Ca2TiO4 in Pbam
functional: a calculation of effective masses (r2SCAN on HSE06's structure, without spin-orbit coupling)
m_h* along the heaviest direction: 4.01 m_0
separation ΔE between the top valence band and the next lower band at the hole band edge: 0.31 eV
minimum CB to CB+1 separation ΔE_min around the CBM: 0.00 eV
minimum splitting between the top two valence bands near the VBM: 0.19 eV